LDA against the same mixture gives DyFeSi in P4/nmm (compare: mixture) a LDA decomposition energy (compound minus competing-phase mixture) of -104 meV atom⁻¹.

LDA against the same mixture relaxed again gives Nb10ZnAl4 in P42/mnm (compare: mixture) a LDA decomposition energy (compound minus competing-phase mixture) of -17 meV atom⁻¹.

LDA against the same mixture relaxed again predicts that MgZr2Nb2Al5 in R-3m (compare: mixture) has a LDA decomposition energy (compound minus competing-phase mixture) of 55 meV atom⁻¹.

LDA against the same mixture relaxed again predicts that W2MoAu2Si5 in Pmmn (compare: mixture) has a LDA decomposition energy (compound minus competing-phase mixture) of 40 meV atom⁻¹.

LDA against the same mixture predicts that NiP3 in Im-3 (compare: mixture) has a LDA decomposition energy (compound minus competing-phase mixture) of -39 meV atom⁻¹.

LDA against the same mixture relaxed again predicts that Ta2Au6Al in C2/m (compare: mixture) has a LDA decomposition energy (compound minus competing-phase mixture) of -6 meV atom⁻¹.

LDA against the same mixture relaxed again gives Ti5Al3N3 in P3m1 (compare: mixture) a LDA decomposition energy (compound minus competing-phase mixture) of 53 meV atom⁻¹.

LDA against the same mixture relaxed again predicts that half-Heusler TiFeSb (compare: mixture) has a LDA decomposition energy (compound minus competing-phase mixture) of -61 meV atom⁻¹.

LDA against the same mixture relaxed again gives Mo3Pd25In4 in Fm-3m (compare: mixture) a LDA decomposition energy (compound minus competing-phase mixture) of 55 meV atom⁻¹.

LDA against the same mixture relaxed again gives K4Zr3Se6 in R-3m (compare: mixture) a LDA decomposition energy (compound minus competing-phase mixture) of 58 meV atom⁻¹.

LDA against the same mixture relaxed again gives Ti2GaSnC in R3m (compare: mixture) a LDA decomposition energy (compound minus competing-phase mixture) of 21 meV atom⁻¹.

LDA against the same mixture relaxed again gives Hf5Si3 in P63/mcm (compare: mixture) a LDA decomposition energy (compound minus competing-phase mixture) of 35 meV atom⁻¹.

LDA against the same mixture relaxed again gives K2Hf4Zr2C3O6 in C2/m (compare: mixture) a LDA decomposition energy (compound minus competing-phase mixture) of 42 meV atom⁻¹.

LDA against the same mixture relaxed again predicts that Mn15FeV4N20 in P4/m (compare: mixture) has a LDA decomposition energy (compound minus competing-phase mixture) of 63 meV atom⁻¹.

LDA against the same mixture relaxed again gives SrCa3Y2Hf8Cu3Te6 in I4/mmm (compare: mixture) a LDA decomposition energy (compound minus competing-phase mixture) of 31 meV atom⁻¹.